Simulation summary

When Sn3PbCl8 (Cm) is calculated with DFT (r2SCAN), the average nearest-neighbor distance around Pb (CN = 7) is 3.008 angstrom and the average nearest-neighbor distance around Sn (CN = 7) is 2.997 angstrom.